{"compound": "wurtzite zinc oxide", "space_group": "P63mc, no. 186", "system": "vanadium at the zinc position, net charge +3 e", "method": "r2SCAN", "V–O distance to the 4 nearest O neighbors [Å]": 1.75, "force constant k of the V–O stretch (4 nearest O atoms) [eV/Å²]": 22.9}
{"compound": "an adlayer of HCOO on Mo(111)", "system": "1.2 nm² cell", "method": "rev-vdW-DF2", "remark": "lies above a mixture of thinner and denser layers in rev-vdW-DF2", "integral formation energy per adsorbate at 10.0 nm⁻² coverage, vs. H2O(g), CH4(g) and H2(g) [eV]": 0.74}
{"compound": "aqueous Si–Si hydrolysis of the silicon model cluster SiH2(OH)–SiH(SiH3)2", "system": "in neat water with 3 additional explicit waters, direct route without adduct formation", "method": "r²SCAN-D4/SMD//B3LYP-D4", "remark": "this method missed its lab check", "Gibbs energy of activation at 25 °C taken as the largest increase from the reactants or any preceding minimum [kJ/mol]": 77.1, "log10 of the pseudo-first-order Eyring rate constant per bond in s⁻¹ at 25 °C in pure water": -0.7}
{"compound": "amorphous indium gallium zinc oxide with an atomic ratio of In:Ga:Zn = 1:1:2", "system": "Zn atom (bonded to 4 O; 3.16 Å from the defect) at an O vacancy (charge +2; the missing O was bonded to 1 Ga and 2 Zn; nearest metals Zn at 1.9 Å, Zn at 2.1 Å, Ga at 2.6 Å, Ga at 3.1 Å and Zn at 3.2 Å)", "method": "r2SCAN", "remark": "not checked against measurements; a learned potential made the glass; without the cell's charged background, about 0.2 eV higher per unit of positive charge; with the core hole its sign may differ", "initial-state contribution to the Zn 1s binding energy shift from the average over Zn atoms in the defect-free film [eV]": -0.09, "defect-induced initial-state shift in the Zn 1s binding energy of the same atom [eV]": -0.09}
{"compound": "m-ZrO2 (-101) slab in vacuum (P21/c, 8 cation layers)", "system": "3 H2O adsorbed on each surface per 35 Å² cell", "method": "r²SCAN+rVV10", "remark": "this method missed its lab check", "surface energy (mean of both faces, relative to the crystal and free H2O at 0 K) [J/m²]": -0.28, "E_ads per H2O on the clean slab (negative if exothermic) [eV]": -1.424}
{"compound": "surface reaction CH3CCHC(CH3)O_ads → CH3CCHCCH3_ads + O_ads on CoSi(100), Co/Si termination", "method": "rev-vdW-DF2", "length of the breaking C-O bond in the transition state [Å]": 2.10, "TS imaginary mode frequency with a frozen slab (absolute value) [cm-1]": 215, "total net Bader charge of the adsorbed species in the TS geometry [e]": -2.06, "zero-point vibrational energy correction to the forward reaction barrier [eV]": -0.04}
{"compound": "Si(110), with one H on each top Si atom", "system": "BCl3 adsorbed, 1.25 nm² cell", "method": "r²SCAN+rVV10", "remark": "not checked against measurements", "adsorption energy for molecular (undissociated) adsorption, negative if favourable [eV]": -0.28}
{"compound": "gaseous Ir(chd)", "system": "name: (1,3-cyclohexadiene)iridium", "method": "ωB97M-V//ωB97X-D3(BJ)", "Ir 6s character of the orbital vacated on vertical ionization [%]": 50, "C 2p character of the orbital vacated on vertical ionization [%]": 21, "Ir 5d character of the orbital vacated on vertical ionization [%]": 19, "proportion of the orbital losing an electron on vertical ionization that is not described by the free atoms' occupied shells [%]": 8, "RMS radius of the vertically ionized orbital [Å]": 1.9}